Q: What does r²SCAN+rVV10 give for the reaction Al(NH3)2* + 3 F* → Al vacancy + AlF3(NH3)2(g) at a top Al atom (originally bonded to 6 F) on 6-fold site of α-AlF3(01-12) (1.92 nm² cell) (remark: not checked against measurements; a state may be metastable)?
A: The E_des of the etch product is 4.84 eV.